crystal  theory  remark  adsorption energy relative to the free atom (negative = bound) [eV]
adsorbed Mo monomer on Cu(111) stretched biaxially by 1.5%  r²SCAN+rVV10  this method missed its lab check on metal adatoms  -2.532
a single Ru adatom on Mo(110) with Ni in a quarter of its top layer  RPBE  the same calculation in r2SCAN+rVV10 missed its lab check on metal adatoms; the added element's arrangement is assumed  -5.642
a single Cu adatom on Ru(0001) with Zn in a quarter of its top layer  PBEsol  the same calculation in r2SCAN+rVV10 missed its lab check on metal adatoms; the added element's arrangement is assumed  -3.556
one Au adatom on TiN(111) fully covered with NH at the bulk-continuation N sites  rev-vdW-DF2  the same calculation in r2SCAN+rVV10 missed its lab check on metal adatoms; an idealized termination  -1.626
a single Cu adatom on two layers of pseudomorphic Ta on W(110)  PBEsol  the same calculation in r2SCAN+rVV10 missed its lab check on metal adatoms; the added element's arrangement is assumed  -3.997
one adsorbed Nb atom on an Co(0001) substrate  r²SCAN+rVV10  this method missed its lab check on metal adatoms  -5.508
a single Cl adatom on Al(111)  PBEsol  not checked against measurements  -3.726
one adsorbed Cu atom on an Ag(111) substrate  RPBE  the same calculation in r2SCAN+rVV10 missed its lab check on metal adatoms  -1.947